Crystal & Space group & Case & Method & Remark & Total spin magnetic moment of the cell [μ_B] & Maximum spin magnetic moment on a single atom [μ_B] \\
\hline
In2PAs & P-4m2 & neutral As vacancy, 32-atom cell & BLYP+D3(BJ) & doubtful & 0.000 & 0.000 \\
MnCr2O4 & F-43m & neutral O vacancy (site 1 of 2), 28-atom cell & DFT (r2SCAN) & - & 24 & 4.006 \\
rhombohedral LiNaNb$_{2}$O$_{6}$ & R3 & neutral lithium self-interstitial, 40-atom supercell & PBE+rVV10L & doubtful & 0.082 & 0.015 \\
monoclinic ClCsO$_{3}$ & P2$_{1}$/m & selenium atom occupying a chlorine lattice site, 25% Se doping & DFT (r2SCAN) & - & 1 & 0.211 \\
cubic CdF$_{2}$ & - & neutral missing cadmium atom, 24-atom supercell & DFT (r2SCAN) & - & 2 & 0.158 \\
trigonal Al$_{2}$NP & P3m1 & neutral aluminum self-interstitial, 36-atom supercell & mBJ & doubtful: the moment doesn't fit the electron count, so bands are partly filled on this k-mesh & 0.626 & 0.018 \\
C40 CrSi$_{2}$ & - & neutral missing silicon atom, 27-atom supercell & PW91 & doubtful: the moment doesn't fit the electron count, so bands are partly filled on this k-mesh & 2.576 & 0.619 \\
cubic double perovskite Ba$_{2}$O$_{6}$TaY & - & molybdenum atom occupying a tantalum lattice site, substituted fraction x = 1/4 & WC & doubtful & 1 & 0.669 \\
trigonal MoSe$_{3}$TeW & P3m1 & indium atom occupying a molybdenum lattice site (next to 6 Se), 25% In doping & PBE+D3(BJ) & doubtful & 0.082 & 0.027 \\
rhombohedral MgO$_{5}$Zn$_{4}$ & R3m & neutral missing zinc atom (site 4 of 4), 30-atom supercell & DFT (PBE) & doubtful: the moment doesn't fit the electron count, so bands are partly filled on this k-mesh & 1.752 & 0.324 \\
tetragonal Hf$_{3}$O$_{8}$Zr & P$\bar{4}$m2 & bismuth atom occupying a hafnium lattice site (site 1 of 2), 16.7% Bi doping & DFT (PBE) & doubtful & 0.263 & 0.054 \\
hexagonal AlBBaF$_{2}$O$_{3}$ & P$\bar{6}$2c & lanthanum atom occupying a barium lattice site, 25% La doping & DFT (PBEsol) & - & 0.920 & 0.398 \\